With r²SCAN, we obtain for ruthenium replacing molybdenum at a (112)[1-10] symmetrical tilt boundary in C11b MoSi2 (1.22 solute atoms per nm²) (remark: not checked against measurements) an energy of segregation from the same kind of site in bulk MoSi2 to the most stable site (negative if bound) of -0.33 eV.